DFT results

When rhombohedral Na₂TaNbO₆ (R3) (+1.5% biaxial strain in the (0001) plane) is calculated with AM05 (remark: doubtful: the k-points may have missed a band edge, or a crossing of bands), the average electron effective mass is 2.86 m_e.